Simulation summary

Within the study of doping limits (r²SCAN+rVV10, against HSE06's band edges), graphite fluoride (CF) (P-3m1) is found to have a p-type doping limit relative to the valence band maximum of -1.19 eV and an n-type doping limit (E_CBM − E_F) of 0.59 eV.
The (001) surface of HgCd3Zn2Te2Se4 (P-4m2) was studied in r²SCAN+rVV10, where its E_vac − E_VBM equals 5.6 eV.